Calculated properties

Compound, Symmetry, Case, Functional, Remark, Result
tetragonal CuAgSb, P4/nmm, -, r²SCAN-L, -, electronic density of states near the Fermi level (within about 0.2 eV) 0.359 states/eV per atom
cubic Mo6PtRh, Pm-3, -, r2SCAN, -, electronic density of states near the Fermi level (within about 0.2 eV) 1.181 states/eV per atom
A15 Cr3Ge, -, -, WC, -, electronic density of states near the Fermi level (within about 0.2 eV) 0.767 states/eV per atom
tetragonal Y2RhNi, P4/mmm, -, r2SCAN, doubtful, electronic density of states near the Fermi level (within about 0.2 eV) 0.508 states/eV per atom
monoclinic FeNi2Te4, C2/m, +1% isotropic strain within the (001) plane, PBEsol, -, "electronic density of states near the Fermi level (within about 0.2 eV) 0.835 states/eV per atom; energy difference ΔE with respect to the unstrained lattice 2.159 meV per atom; average in-plane normal stress (+ tensile, − compressive) 1.775 GPa"
SnPtS2Te2, P2/m, -3.6% uniaxial strain along [100], optB88-vdW, -, electronic density of states near the Fermi level (within about 0.2 eV) 0.207 states/eV per atom
tetragonal TiNbWAl, P4mm, -, r2SCAN, -, "electronic density of states near the Fermi level (within about 0.2 eV) 0.530 states/eV per atom; average Fermi velocity 2.757 10⁵ m/s; unscreened plasma energy averaged over polarisation directions 2.706 eV; bare in-plane plasma frequency ω_p,ab 2.872 eV; bare c-axis plasma frequency ω_p,c 2.340 eV; product of resistivity and electron mean free path, averaged over directions 23.26 10⁻¹⁶ Ω m²"
MoNi3, P63/mmc, -, r2SCAN, -, electronic density of states near the Fermi level (within about 0.2 eV) 0.966 states/eV per atom; relative energy E_rel (reference: I4/mmm structure) 35.79 meV per atom
hexagonal SnCN2, P63/mmc, -, PBEsol, -, electronic density of states near the Fermi level (within about 0.2 eV) 0.059 states/eV per atom
tetragonal Mg4GaSn, P4/mmm, -, LDA, -, electronic density of states near the Fermi level (within about 0.2 eV) 0.349 states/eV per atom
tetragonal CaAuZn2Sn, I4mm, -, optB88-vdW, -, electronic density of states near the Fermi level (within about 0.2 eV) 0.451 states/eV per atom
hexagonal TiPdAl, P63/mmc, -, r²SCAN+SOC, -, electronic density of states near the Fermi level (within about 0.2 eV) 0.705 states/eV per atom
full-Heusler MnRh2Sb, Fm-3m, -, PBEsol, -, electronic density of states near the Fermi level (within about 0.2 eV) 0.989 states/eV per atom; average Fermi velocity 2.995 10⁵ m/s; near-E_F spin polarization -38.10 %; max. atomic spin moment m_s 3.834 μB
tetragonal Pt2IrSi3, P4/mmm, -, PBEsol+SOC, -, electronic density of states near the Fermi level (within about 0.2 eV) 0.429 states/eV per atom
hexagonal TiPdGe, P-62m, uniaxially strained by -1% along [11-20], r2SCAN, -, electronic density of states near the Fermi level (within about 0.2 eV) 0.513 states/eV per atom; energy difference ΔE with respect to the unstrained lattice 0.870 meV per atom; σ_uniaxial (tensile > 0) -1.584 GPa
monoclinic W2ReS5Te, Cm, -, r²SCAN+D3(BJ), -, electronic density of states near the Fermi level (within about 0.2 eV) 0.473 states/eV per atom